1. baddeleyite-type HfO2, C dopant on an O site (C_O): hybrid DFT (HSE06) (remark: shallow levels aren't counted) lowest charge at which the defect is stable -2 e